Calculated properties

compound	symmetry	theory	result
Cr-Fe-Co compound CrFeCo2	C2/m, #12	PBEsol	mean bond length at the Cr site for 12-fold coordination 2.438 angstrom; mean bond length at the Fe site for 12-fold coordination 2.431 angstrom
V-Cr-Al compound VCr3Al5	Imm2, #44	PBEsol	mean bond length at the Cr site for 12-fold coordination 2.660 angstrom
Mn-Cr-Co compound Mn7CrCo	Fmm2, #42	PBEsol	mean bond length at the Cr site for 12-fold coordination 2.472 angstrom
Mn-Cr-Co compound Mn3Cr5Co	Imm2, #44	PBEsol	mean bond length at the Cr site for 12-fold coordination 2.535 angstrom